PBE predicts that Ni2MnGa (space group Fm-3m) has a magnetic moment per atom of 1.03 Bohr magnetons per atom. As measured, it has a saturation moment per atom of 1 μB (bulk samples).
RPBE gives Be (space group P6₃/mmc) (under an applied pressure of 12 GPa) a density of states within about 0.2 eV of the Fermi energy of 0.046 states/eV per atom.
PBE predicts that an isolated sheet of InS₃Sb (lattice parameters set to BiSbS₃ values) (remark: doubtful) has a VBM depth below vacuum of 6.28 eV.
PBEsol predicts that ErSb (space group Fm3̄m) (lattice parameters set to ErAs values) has an average distance from each atom to its closest neighbor of 2.864 Å and a mean Sb-site bond distance (CN = 6) of 2.864 Å.
EAM (force field) predicts that AgFe₆Ni (space group P6̄m2) has an average volume per atom of 12.7 Å3/atom.
r²SCAN+rVV10 gives ordered GeS₀.₂₅Se₀.₇₅ (space group Pm) a shortest center-to-vertex distance in the Ge coordination polyhedron of 2.413 Å and a maximum distance from Ge to its first-shell neighbors of 2.568 Å.
SevenNet-l3i5+D3(BJ) (machine-learned potential) gives O₅Ta₂ (space group Cmmm) an energy difference ΔE with respect to the I4/mmm phase of -175.7 meV per atom.
PBE gives GaAl2PAs2 (space group Imm2) (on the lattice of InAl2PAs2) an average distance from each atom to its closest neighbor of 2.476 Å and a mean Ga-site bond distance (CN = 4) of 2.516 Å.
PBE+D3(BJ) predicts that WMo3S8 (space group Pmm2) (+2.4% biaxial strain in the (010) plane, other dimensions held) has a theoretical Eg (direct) of 1.222 eV.
LDA predicts that ordered Hf₀.₅Zr₀.₅N (space group C2/m) (+2.4% (010) biaxial strain) has a theoretical band gap of 0.00 eV.
r2SCAN predicts that Ru₂Th (space group Fd3̄m) has a unit cell dimension a of 7.634 Å, a density of 12.96 g/cm3, an average distance from each atom to its closest neighbor of 2.854 Å, a shortest center-to-vertex distance in the Th coordination polyhedron of 3.165 Å and a maximum distance from Th to its first-shell neighbors of 3.306 Å. Measurements on Ru2Th (Fd-3m) find a = 7.651 Å.
HSE06@PBE gives ordered Mg₀.₅Zn₀.₅F₂ (space group Cmmm) (+1.6% strain along the [010] axis, no transverse cell relaxation) a theoretical Eg (direct) of 7.704 eV.
PBEsol gives HfVO4 (space group P21/c) (on the lattice of TiVO4) a density of states within about 0.4 eV of the Fermi energy of 0.395 states/eV per atom, a spin polarization around the Fermi energy of 89.07 % and a highest spin magnetic moment among all atomic sites of 0.940 μ_B.
rev-vdW-DF2 gives BP (space group Fmm2) a density of 2.102 g/cm3, an average distance from each atom to its closest neighbor of 1.854 Å, a unit cell dimension a of 3.216 Å, a unit-cell parameter b of 7.389 Å, a c of 5.556 Å and a mean P-site bond distance (CN = 3) of 1.854 Å. When BP (sphalerite, F-43m) is measured, the density is 2.97 g/cm³ (theoretical (X-ray) density).
PET-OMat-S (machine-learned potential) gives ordered Ba₀.₅Sr₀.₅Ga₂Te₄ (space group C2) an average volume per atom of 35.2 Å3/atom.
MACE-MPA-0 (machine-learned potential) predicts that O₆PbSrZr₂ (space group Fm3̄m) has a Voigt–Reuss–Hill shear modulus of 81.75 GPa, a Hill Young's modulus EH of 209.3 GPa, a second-order elastic constant C11 of 307.0 GPa, a second-order elastic constant C12 of 84.91 GPa, a second-order elastic constant C44 of 66.48 GPa and a Poisson's ratio from the Hill-averaged bulk and shear moduli of 0.281.